DFT results

| Crystal | Space group | System | Method | Remark | Highest phonon wavenumber at q = 0 (without LO–TO splitting) [cm^-1] |
|---|---|---|---|---|---|
| Bi₄CdPd₃Sr₂ | No. 115 | - | GGA-PBEsol | without LO-TO splitting | 164 |
| Ni₃Ti₂ | No. 63 | - | MACE-MPA-0 (machine-learned potential) | without LO-TO splitting | 234 |
| SrCaSn4 | P2/m | - | WC | without LO-TO splitting | 172 |
| FeCdGa5 | Ama2 | - | PET-OMat-S (machine-learned potential) | without LO-TO splitting | 289 |
| Ba₃GeO | No. 221 | - | GGA-PBEsol | without LO-TO splitting | 203 |
| GeBi₂Sb₂S₇ | No. 164 | - | r2SCAN+rVV10 | without LO-TO splitting | 282 |
| Hf₂TiWMoN₅ | No. 44 | - | MACE-MPA-0 (machine-learned potential) | without LO-TO splitting | 534 |
| Fe₅PtCo | No. 160 | - | EAM (force field) | without LO-TO splitting | 275 |
| GaMnMoC | No. 164 | - | HSE | doubtful; without LO-TO splitting | 666 |
| C₁₄H₂₀CuF₁₂N₂O₂ | No. 13 | at a pressure of 1.5 GPa | rVV10 | without LO-TO splitting | 3364 |
| Fe₂Sc₄O | No. 139 | - | MACE-MPA-0 (machine-learned potential) | without LO-TO splitting | 428 |
| WAs | I41md | on the lattice of TaAs | GGA-PBEsol | without LO-TO splitting | 257 |
| In₂YRbBr₆ | No. 146 | - | SevenNet-l3i5 (machine-learned potential) | without LO-TO splitting | 155 |
| RhZnSi₂ | No. 59 | - | GGA-PBEsol | without LO-TO splitting | 459 |
| C₇H₇FO₄ | No. 2 | - | rVV10 | without LO-TO splitting | 3457 |
| PtTaSi | No. 189 | - | SevenNet-l3i5 (machine-learned potential) | without LO-TO splitting | 427 |
| C₄H₅N₃Se₅ | No. 2 | - | rVV10 | without LO-TO splitting | 3356 |
| Cd₃Sn₂Se₂Te₃ | No. 12 | - | PET-OMAD-S (machine-learned potential) | without LO-TO splitting | 133 |
| PtCoFe | No. 62 | - | EAM (force field) | without LO-TO splitting | 296 |
| Sn7SiC4 | P3m1 | - | GGA-PBEsol | without LO-TO splitting | 1185 |
| CuCaPH | No. 186 | - | MACE-MPA-0 (machine-learned potential) | without LO-TO splitting | 1276 |
| Pd₂ZrZn | No. 194 | - | HSE | without LO-TO splitting | 216 |
| B2 ScAg | - | - | MACE-MPA-0 (machine-learned potential) | without LO-TO splitting | 142 |
| Pb₈AgCu₃Pt₄ | No. 164 | - | MACE-MPA-0 (machine-learned potential) | without LO-TO splitting | 190 |
| C₅H₄N₂O₃S₂ | No. 2 | at a pressure of 0.5 GPa | PET-MAD-S 1.6+D3(BJ) (machine-learned potential) | doubtful: it relaxed to a cell whose proportions differ from the given one's by over 8%; without LO-TO splitting | 3544 |
| Au₆La₂Si | No. 164 | - | GGA-PBEsol | without LO-TO splitting | 256 |
| Mg3La4Ag | P4/mmm | - | PET-MAD-S 1.6 (machine-learned potential) | without LO-TO splitting | 195 |
| C₃₆H₃₀N₄ | No. 2 | at a pressure of 2 GPa | r2SCAN+D3(BJ) | without LO-TO splitting | 3263 |
| ZnNaRb₂F₆ | No. 225 | - | GGA-PBEsol | without LO-TO splitting | 442 |
| RuGaCl6 | R-3 | - | SevenNet-l3i5 (machine-learned potential) | without LO-TO splitting | 272 |
| Bi₂Na₂O₂SSe | No. 99 | - | SevenNet-l3i5+D3(BJ) (machine-learned potential) | without LO-TO splitting | 460 |
| L12 TiAl3 | Pm-3m | -3% uniaxial strain along [110], other dimensions held | PET-MAD-S 1.6 (machine-learned potential) | without LO-TO splitting | 396 |